At the PBEsol level, Y3Ru2Ni (P4/mmm) shows an in-plane ρ0 × λ (⊥ c) of 19.13 10⁻¹⁶ Ω m², a (ρλ)_c of 12.54 10⁻¹⁶ Ω m², a Poisson's ratio from the Hill-averaged bulk and shear moduli of 0.312, a longitudinal acoustic velocity (polycrystalline average) of 4.786 km/s, a transverse sound velocity vt of the polycrystalline aggregate of 2.500 km/s and a Debye temperature from elastic wave velocities of 313.2 K.
According to PBEsol, TaPd3 (I4/mmm) (on the lattice of TaNi3) has an in-plane ρ0 × λ (⊥ c) of 11.94 10⁻¹⁶ Ω m² and a (ρλ)_c of 14.46 10⁻¹⁶ Ω m².
At the r²SCAN level, La3Cu (P4/mmm) shows an in-plane ρ0 × λ (⊥ c) of 9.244 10⁻¹⁶ Ω m² and a (ρλ)_c of 15.11 10⁻¹⁶ Ω m².
According to r²SCAN, V2CGe (R3m) has an in-plane ρ0 × λ (⊥ c) of 11.48 10⁻¹⁶ Ω m², a (ρλ)_c of 16.06 10⁻¹⁶ Ω m² and a total energy with respect to the P63/mmc structure of 34.21 meV/atom.
According to r²SCAN, VRhGa (I4mm) has an in-plane ρ0 × λ (⊥ c) of 13.85 10⁻¹⁶ Ω m² and a (ρλ)_c of 7.853 10⁻¹⁶ Ω m².
According to r²SCAN, TiIrCu (I4mm) (lattice fixed to that of TiNiCu) has an in-plane ρ0 × λ (⊥ c) of 30.04 10⁻¹⁶ Ω m² and a (ρλ)_c of 86.34 10⁻¹⁶ Ω m².
At the PBEsol level, Au2PdIn (I-4m2) shows an in-plane ρ0 × λ (⊥ c) of 10.30 10⁻¹⁶ Ω m², a (ρλ)_c of 8.005 10⁻¹⁶ Ω m², a Poisson's ratio from the Hill-averaged bulk and shear moduli of 0.416, a longitudinal acoustic velocity (polycrystalline average) of 3.579 km/s, a transverse sound velocity vt of the polycrystalline aggregate of 1.358 km/s and a Debye temperature from elastic wave velocities of 178.2 K.
According to PBEsol, Mg2Y3Zn (P-3m1) has an in-plane ρ0 × λ (⊥ c) of 14.07 10⁻¹⁶ Ω m², a (ρλ)_c of 17.61 10⁻¹⁶ Ω m², a Poisson's ratio from the Hill-averaged bulk and shear moduli of 0.279, a longitudinal acoustic velocity (polycrystalline average) of 4.406 km/s, a transverse sound velocity vt of the polycrystalline aggregate of 2.439 km/s and a Debye temperature from elastic wave velocities of 277.4 K.
According to r²SCAN, SrPdMg (P-6m2) (lattice fixed to that of SrPdIn) has an in-plane ρ0 × λ (⊥ c) of 14.76 10⁻¹⁶ Ω m² and a (ρλ)_c of 23.29 10⁻¹⁶ Ω m².
At the PBEsol level, Au2In3Sb (R3m) shows an in-plane ρ0 × λ (⊥ c) of 14.24 10⁻¹⁶ Ω m², a (ρλ)_c of 14.07 10⁻¹⁶ Ω m², a Poisson's ratio from the Hill-averaged bulk and shear moduli of 0.397, a longitudinal acoustic velocity (polycrystalline average) of 3.143 km/s, a transverse sound velocity vt of the polycrystalline aggregate of 1.298 km/s and a Debye temperature from elastic wave velocities of 151.8 K.
According to PBEsol, Lu2ZrInO (P4/mmm) has an in-plane ρ0 × λ (⊥ c) of 14.14 10⁻¹⁶ Ω m², a (ρλ)_c of 17.57 10⁻¹⁶ Ω m², a Poisson's ratio from the Hill-averaged bulk and shear moduli of 0.337, a longitudinal acoustic velocity (polycrystalline average) of 4.024 km/s, a transverse sound velocity vt of the polycrystalline aggregate of 1.997 km/s and a Debye temperature from elastic wave velocities of 250.9 K.
At the r²SCAN level, Zr2InC (R3m) shows an in-plane ρ0 × λ (⊥ c) of 16.38 10⁻¹⁶ Ω m² and a (ρλ)_c of 135.8 10⁻¹⁶ Ω m².
According to r²SCAN, AgCd (P4/mmm) has an in-plane ρ0 × λ (⊥ c) of 8.881 10⁻¹⁶ Ω m² and a (ρλ)_c of 9.024 10⁻¹⁶ Ω m².
At the r²SCAN level, ordered Mg0.25Cd0.75 (I4/mmm) (lattice fixed to that of MgAg3) shows an in-plane ρ0 × λ (⊥ c) of 8.608 10⁻¹⁶ Ω m² and a (ρλ)_c of 8.931 10⁻¹⁶ Ω m².
According to PBEsol, SrLuPt2Ga2 (P-3m1) has an in-plane ρ0 × λ (⊥ c) of 10.26 10⁻¹⁶ Ω m², a (ρλ)_c of 29.02 10⁻¹⁶ Ω m², a Poisson's ratio from the Hill-averaged bulk and shear moduli of 0.334, a longitudinal acoustic velocity (polycrystalline average) of 3.466 km/s, a transverse sound velocity vt of the polycrystalline aggregate of 1.731 km/s and a Debye temperature from elastic wave velocities of 209.9 K.
According to PBEsol, MgYPt2Si2 (P-3m1) has an in-plane ρ0 × λ (⊥ c) of 10.12 10⁻¹⁶ Ω m², a (ρλ)_c of 19.25 10⁻¹⁶ Ω m², a Poisson's ratio from the Hill-averaged bulk and shear moduli of 0.316, a longitudinal acoustic velocity (polycrystalline average) of 4.796 km/s, a transverse sound velocity vt of the polycrystalline aggregate of 2.486 km/s and a Debye temperature from elastic wave velocities of 321.5 K.